DFT results

amorphous In-Ga oxide (In:Ga = 1:1), H atom (of a hydroxyl; nearest O at 0.980 and 2.14 Å; its O has In at 2.18 Å (which has 6 O), In at 2.22 Å (6 O), In at 2.38 Å (7 O)) at interstitial H (charge +1; as a hydroxyl; nearest metals In at 2.6 Å, In at 2.7 Å, In at 2.7 Å, In at 3.0 Å and Ga at 3.0 Å) | r2SCAN (remark: such values missed their lab check, which had only other elements; a learned potential made the glass; includes a lasting rearrangement of the glass) | nuclear quadrupole coupling constant C_Q of ²H: 0.254 MHz | ηQ: 0.00
a-InGaZnO4 cooled at a rate of 3 × 10¹² K/s, O atom (bonded to 1 In and 2 Ga; 3.29 Å from the defect) at an O vacancy (charge +2; the missing O was bonded to 1 In, 1 Ga and 2 Zn; nearest metals Zn at 1.8 Å, Zn at 1.8 Å, Ga at 2.7 Å, In at 3.0 Å and Zn at 3.0 Å) | r2SCAN (remark: not checked against measurements; a learned potential made the glass; includes a lasting rearrangement of the glass; without the cell's charged background, about 0.2 eV higher per unit of positive charge; with the core hole its sign may differ) | initial-state contribution to the O 1s binding energy shift from the average over O atoms in the defect-free film: 0.58 eV | initial-state O 1s core-level binding energy shift relative to the same atom in the defect-free structure: 0.32 eV
unsupported (111) nanosheet comprising 5 cationic layers of orthorhombic Pca21-HfO2, c-axis polarization, 6 H2O added to each side of the slab, in-plane cell area 45 Å² | r2SCAN+rVV10 (remark: not checked against measurements) | layer-averaged bond length for cation layer 1 (layer 1 at the positive polar face): 2.119 Å | layer-averaged bond length for cation layer 2 (layer 1 at the positive polar face): 2.122 Å | layer-averaged bond length for cation layer 3 (layer 1 at the positive polar face): 2.122 Å | layer-averaged bond length for cation layer 4 (layer 1 at the positive polar face): 2.122 Å | layer-averaged bond length for cation layer 5 (layer 1 at the positive polar face): 2.126 Å
tetragonal (P42/nmc) ZrO2 co-doped with 12.5 at.% Gd and 12.5 at.% Nb (cation basis), stress-free, Zr24Gd4Nb4O64 SQS supercell, one configuration | LDA (remark: not checked against measurements) | direction-averaged optical permittivity: 5.60
amorphous Ga2O3 (a-Ga2O3), O atom (bonded to 3 Ga; 3.53 Å from the defect) at interstitial H (charge -1; as a hydroxyl; nearest metals Ga at 2.0 Å, Ga at 2.5 Å, Ga at 2.5 Å, Ga at 3.1 Å and Ga at 3.7 Å) | r2SCAN (remark: such values missed their lab check; a learned potential made the glass; metals trap two of the electrons, and in HSE06 such forms are almost never as stable as charge +1) | ¹⁷O NMR quadrupolar coupling parameter C_Q: 4.46 MHz | ηQ: 0.58
rhombohedral YOF [R-3m], interstitial B, with the pure elements as reservoirs | r2SCAN with HSE06 band edges (remark: a lower state may be missing; an unsure finite-size correction; not checked against measurements) | energy of defect formation with the Fermi level at the gap centre: 2.00 eV | lowest-formation-energy charge state at midgap: 3 e
HfO4Zr [Pc], copper incorporated on the hafnium sublattice, alloy with ordered site occupancies, energetically preferred defect structure taken separately for each charge | HSE06 (remark: the supercell may bias an open shell's anisotropy; not checked against measurements) | lowest eigenvalue of the elastic dipole tensor in charge state -2, with the Fermi level at the VBM (positive for lattice expansion): -2.6 eV | intermediate principal value of the elastic dipole tensor (positive = expansive) for charge state -2, Fermi level at the VBM: 0.7 eV | largest principal value of the elastic dipole tensor in charge state -2 with the Fermi level at the VBM (positive for lattice expansion): 8.3 eV
amorphous mixed oxide of indium, gallium and zinc in the atomic proportions 1:3:2, In atom (bonded to 5 O; 3.75 Å from the defect) at interstitial H (charge +1; as a hydroxyl; nearest metals Ga at 2.5 Å, Zn at 2.7 Å, In at 2.8 Å, Ga at 3.4 Å and Ga at 3.4 Å) | HSE06 on r2SCAN geometries (remark: such values missed their lab check, which had only other elements; a learned potential made the glass) | ¹¹⁵In quadrupolar coupling constant C_Q: -322 MHz
pristine TiN(100) against an amorphous SiO2 surface carrying 4.1 OH groups per nm², initial uptake of MoCl5 after the inhibitor butylphosphonic acid (100 Pa; a layer with a one-molecule gap in each cell wherever it stays), precursor gas at 10 Pa | transition-state theory on r2SCAN+rVV10 (no better than guessing on published processes) (remark: this method missed its lab check on sticking probabilities; first steps on ideal surfaces, not a film's selectivity; one patch of a glass that a learned potential made; the slab has a lower form; this approach missed its lab check on selectivity; uptake on TiN(100) is rough) | log₁₀ of the uptake-rate ratio of TiN(100) to SiO2 at 250 °C: 0.6
C4OsSc3 [Immm], crystal structure from r²SCAN, cell edges a, b, c in order of increasing length | HSE06 + Boltzmann transport with a constant mean free path (remark: not checked against measurements) | orbital MR (B ⊥ I, Bλ = 100 T nm, three-axis average): 0.48 % | orbital MR (B ⊥ I, Bλ = 1000 T nm, three-axis average): 28 % | three-axis-averaged longitudinal orbital magnetoresistance at Bλ = 100 T·nm: 0.076 % | three-axis-averaged longitudinal orbital magnetoresistance at Bλ = 1000 T·nm: 4.3 %
(111) Rh surface [Fm-3m], unreconstructed surface | r2SCAN+rVV10 on rescaled PBEsol geometries (remark: not checked against measurements) | specific surface energy: 2.62 J/m^2
polar orthorhombic (Pca21) Hf0.5Zr0.5O2 with Yb on 18.8% of the cation sites and compensating vacancies on 4.69% of the O sites, stress-free, Hf13Zr13Yb6O61 SQS supercell, one configuration | HSE06 (remark: not checked against measurements; the polar phase is strongly distorted) | BH: 207 GPa | Hill-averaged shear modulus: 90 GPa